Simulation summary

r2SCAN run on PdPtCu6 (Fm-3m) finished: cell volume per atom = 12.4 Å³/atom
PBEsol run on Sn2SSe (R-3m) finished: cell volume per atom = 24.9 Å³/atom
PET-MAD-S 1.6 (machine-learned potential) run on K2RbBi (Fm-3m) finished: cell volume per atom = 40.5 Å³/atom
PBE run on GaAl3P2Sb2 (R3m) finished: cell volume per atom = 25.4 Å³/atom